| compound | symmetry | case | theory | shear modulus [GPa] | Young's modulus [GPa] |
|---|---|---|---|---|---|
| Ti3VC4 | Pm-3m | - | DFT (r2SCAN) | 205 | 494 |
| Mg2Ti3N5 | P-1 | - | DFT (r2SCAN) | 184 | 437 |
| TbIrBi | P63mc | - | DFT (r2SCAN) | 29 | 79 |
| Cu4NiTiSe4 | C2 | - | r²SCAN+rVV10 | 28.6 | 76.8 |
| rock salt lanthanum monosulfide | - | - | DFT (r2SCAN) | 41 | 107 |
| Re5Ru2B4 | R-3m | - | DFT (r2SCAN) | 206 | 519 |
| B2 AuZn | - | - | DFT (r2SCAN) | 23 | 64 |
| scandium trifluoride | Fd-3m | - | DFT (r2SCAN) | 32 | 79 |
| NiPt2Zn | P4/mmm | - | DFT (r2SCAN) | 77.7 | 208 |
| Y2CoAlO6 | P21/c | - | DFT (PBE) | 100 | 256 |
| Ca2BeWN4 | C2 | - | r²SCAN+rVV10 | 37 | 101 |
| potassium tetrafluorogallate | Cmcm | - | DFT (r2SCAN) | 26 | 68 |
| Li2PdF6 | C2/m | - | r²SCAN+rVV10 | 20.5 | 50.8 |
| Mg5PdO4 | R-3m | - | DFT (PBE) | 78 | 195 |
| AgHgAuS2 | P21 | spin-restricted | DFT (r2SCAN) | 13 | 37 |
| Ca2AlTaO6 | P21/c | - | DFT (r2SCAN) | 112.8 | 283 |
| elpasolite Rb2NaVF6 | - | - | r²SCAN+U | 27 | 68 |
| YPtGa | P-62m | - | DFT (r2SCAN) | 29 | 81 |
| Ca2Be(BO3)2 | C2 | - | r²SCAN+rVV10 | 27 | 74 |
| ZrGeTe4 | Cmc21 | - | r²SCAN+rVV10 | 20 | 49 |
| Pd3Au4Sn | P4mm | - | DFT (r2SCAN) | 39 | 109 |
| Tm6FeBi2 | P-62m | - | DFT (r2SCAN) | 37 | 94 |
| CoZnGe | Cmce | - | DFT (r2SCAN) | 24 | 66 |
| YRu2 | Fd-3m | - | DFT (r2SCAN) | 29.4 | 84 |
| rubidium germanium bromide | I4/mcm | - | r²SCAN+rVV10 | 12 | 31 |
| marcasite-type ruthenium dinitride | - | - | DFT (PBE) | 170 | 426 |
| V2OCl2 | Fddd | - | r²SCAN+U | 33 | 85 |
| Ba3Si2As4 | C2/c | - | r²SCAN+rVV10 | 26 | 64 |
| Mg2NiGa | Fm-3m | - | DFT (r2SCAN) | 27 | 74 |
| KGdPt5Cd2 | R-3m | - | DFT (r2SCAN) | 46 | 122 |
| L12 Pt3Ga | - | - | DFT (PBE) | 79.8 | 213 |
| Sn9Si16O30S20 | C2 | - | r²SCAN+rVV10 | 16.8 | 43.1 |